Compound & Symmetry & Functional & Remark & ΔH$_{mix}$ relative to Cs$_{2}$PdCl$_{4}$ (P4/mmm) and K$_{2}$PdCl$_{4}$ (P4/mmm) [meV per atom] \\
\hline
Pd$_{2}$KCs$_{3}$Cl$_{8}$ & Fmmm & r²SCAN & doubtful: it includes the strain energy of another functional's geometry & 6.561 \\